- LaZr2Pd9 (space group P4/mmm): r²SCAN second-order elastic constant C11 241 GPa, second-order elastic constant C12 116 GPa, second-order elastic constant C13 116 GPa, second-order elastic constant C33 235 GPa, second-order elastic constant C44 76.4 GPa, second-order elastic constant C66 84.4 GPa
- VOF2 (vanadium oxydifluoride) (space group No. 1): r²SCAN+U second-order elastic constant C44 58.3 GPa, second-order elastic constant C55 62.2 GPa, second-order elastic constant C66 60.2 GPa, second-order elastic constant C14 -24.0 GPa, second-order elastic constant C15 0.9 GPa, second-order elastic constant C16 -2.4 GPa
- SrZnSi2 (space group No. 63): r²SCAN second-order elastic constant C55 40.5 GPa, second-order elastic constant C66 44.3 GPa
- CaAl2SiO6 (space group C2): r²SCAN second-order elastic constant C44 105 GPa, second-order elastic constant C55 74.5 GPa, second-order elastic constant C66 91.2 GPa, second-order elastic constant C15 25.6 GPa, second-order elastic constant C25 21.3 GPa, second-order elastic constant C35 6.9 GPa
- Pr2Mn3Sb4S12 (space group No. 2): r²SCAN second-order elastic constant C44 28.1 GPa, second-order elastic constant C55 24.7 GPa, second-order elastic constant C66 26.4 GPa, second-order elastic constant C14 0.5 GPa, second-order elastic constant C15 -13.3 GPa, second-order elastic constant C16 -1.4 GPa
- MgV3O8 (space group No. 14): r²SCAN+U second-order elastic constant C46 -14.6 GPa
- SrZr2N3 (space group No. 71): r²SCAN second-order elastic constant C44 108 GPa, second-order elastic constant C55 31.2 GPa, second-order elastic constant C66 110 GPa
- Ca3B2N4 (space group No. 58): r²SCAN second-order elastic constant C44 68.5 GPa, second-order elastic constant C55 41.3 GPa, second-order elastic constant C66 32.7 GPa